Computed values

At the LDA level, Ba3Au4 in Immm (remark: doubtful: it includes the strain energy of another functional's geometry) shows an E_form of -0.63 eV/atom.
At the WC level, ordered V3Mo0.5W0.5Mn4 in No. 69 (remark: doubtful: it includes the strain energy of another functional's geometry) shows an E_form of -0.21 eV/atom.
At the PBEsol level, Hf3IrRu2 in No. 123 shows an E_form of -0.79 eV/atom.
According to r2SCAN, Mn2Fe5Co in P-6m2 (remark: doubtful) has an E_form of 0.19 eV/atom.
At the r2SCAN level, Ga2V2O7 in C2/m shows an E_form of -2.32 eV/atom.
According to r2SCAN, Ag4MgNi3Pd in No. 44 has an E_form of 0.07 eV/atom.
At the r2SCAN level, ordered ZrAgSi1.25Ge0.75 in No. 121 shows an E_form of -0.35 eV/atom.
At the vdW-DF3-opt1 level, HfPd2Cu in I4/mmm (remark: doubtful: it includes the strain energy of another functional's geometry) shows an E_form of -0.67 eV/atom.
According to optB88-vdW, AuB2Zr2 in No. 65 (remark: doubtful: it includes the strain energy of another functional's geometry) has an E_form of -0.79 eV/atom.
According to PBEsol, Mn2O7Ta2 in No. 12 (remark: not the ground state) has an E_form of -2.26 eV/atom.
According to HSE06, AgAuK2SSe in No. 8 has an E_form of -0.74 eV/atom.
According to PBEsol, Ga2NiRhSr in No. 119 has an E_form of -0.53 eV/atom.
According to r2SCAN, Sn2Si5C4Ge3 in Cm has an E_form of 0.34 eV/atom.
According to PET-MAD-S 1.6 (machine-learned potential), AlGaSe3 in No. 9 has an E_form of -0.85 eV/atom.
At the r2SCAN+D3(BJ) level, NbSeSi in No. 129 shows an E_form of -0.77 eV/atom.
According to LDA, wurtz-stannite Ag2CdS4Si has an E_form of -0.54 eV/atom.
According to SevenNet-l3i5 (machine-learned potential), MgO2Sn in No. 40 has an E_form of -1.79 eV/atom.
According to BEEF-vdW, AuPt2Zn6 in No. 12 (remark: doubtful: it includes the strain energy of another functional's geometry) has an E_form of -0.29 eV/atom.
At the LDA level, Ca2MgO3 in Immm (remark: doubtful: it includes the strain energy of another functional's geometry) shows an E_form of -3.21 eV/atom.
At the r2SCAN level, Ca2Ga4GeLaSi3Y in No. 8 shows an E_form of -0.63 eV/atom.
According to WC, ZnGa2SnN4 in Pmm2 (remark: doubtful: it includes the strain energy of another functional's geometry) has an E_form of -0.22 eV/atom.
At the r2SCAN level, N4Ta2Zr in No. 63 shows an E_form of -1.45 eV/atom.
At the r2SCAN level, Cu2MnRh5 in No. 139 (remark: doubtful) shows an E_form of -0.06 eV/atom.
At the r2SCAN level, FeNiPt5 in No. 44 (remark: doubtful: it includes the strain energy of another functional's geometry) shows an E_form of -0.15 eV/atom.